1. hafnium-doped GaAs (F-43m) with a dopant concentration of 6.9×10²⁰ atoms/cm³ (3.12% of the gallium replaced), neutral dopants arranged periodically, fixed undoped r2SCAN cell, without spin-orbit interaction: TASK on r2SCAN geometries (remark: not checked against measurements) dopant scattering potential for electrons (rms matrix element times cell volume, between states 0.96 Å⁻¹ apart and 0.42 eV from the band edge) 52 eV Å³
2. InP (F-43m) with Sb on 6.25% of the P sites (1.2×10²¹ cm⁻³), periodic array of neutral dopants, at the undoped r2SCAN+rVV10 lattice, no spin-orbit coupling: TASK on r2SCAN geometries (remark: not checked against measurements) dopant scattering potential for electrons (rms matrix element times cell volume, between states 1.07 Å⁻¹ apart and 0.81 eV from the band edge) 44 eV Å³
3. hydrogen-doped cubic-phase SrTiO3 (Pm-3m) (H on 1.23% of O sites, 6.2×10²⁰ H atoms per cm³), neutral dopants arranged periodically, fixed undoped r2SCAN cell, without spin-orbit interaction: LAK on r2SCAN geometries (remark: not checked against measurements) dopant scattering potential for electrons (rms matrix element times cell volume, between states 0.54 Å⁻¹ apart and 0.04 eV from the band edge) 5 eV Å³
4. In2O3 (Ia-3) doped with niobium to 4.8×10²⁰ cm⁻³ (1.56% of the indium sites), periodic neutral impurity centers of point group 2, first coordination shell of 6 O, pristine r2SCAN lattice vectors, non-SOC calculation: TASK on r2SCAN geometries (remark: not checked against measurements) dopant scattering potential for electrons (rms matrix element times cell volume, between states 0.54 Å⁻¹ apart and 0.99 eV from the band edge) 69 eV Å³